First-principles data

0.7 µm of AlIn3P4, doped to 1e15 cm⁻³; VASP (mBJ) (remark: an upper limit); common logarithm of the tunnelling current at the onset of breakdown: -20 A/cm²
gamma′-Ni<sub>3</sub>Al (Pm-3m); GGA-PBEsol; mass density: 7.74 g/cc; density of states at the Fermi energy: 0.86 per eV per atom [measured: density 7.5 g/cm³]